rev-vdW-DF2 run on W3MoSe5Te3 [P3m1], +3% shear strain between [11-20] and [0001] (remark: doubtful) finished: conduction-band effective mass = 0.48 m_0